- NbSSe (P-6m2), As substituting for Se, 1 in 8: PBE+D3(BJ) lattice constant a 3.354 angstrom, c 12.18 angstrom, ⟨d$_{NN}$⟩ (dopant site, 3-fold coordination) 2.588 angstrom, volume change per atom -0.629 %
- TiNbO$_{4}$ (100) (I$\bar{4}$m2), 3.9 Å film: DFT-r2SCAN γ$_{surf}$ 0.7 J m-2